Simulation summary

[PBEsol] orthorhombic MgGeN₂ [Pna2₁]: lowest principal piezoelectric d coefficient (E ∥ polar axis) = -4.3 pC/N, maximum thickness-shear electromechanical coupling coefficient k² = 8.5 %, largest thin-film transverse piezoelectric coefficient e31,f = 1.15 C/m2, maximum energy harvesting figure of merit e31,f²/ε = 13.9 GPa